First-principles data

1. Y2NiMnO6 (P21/c): r2SCAN+U elastic modulus c46 0.8 GPa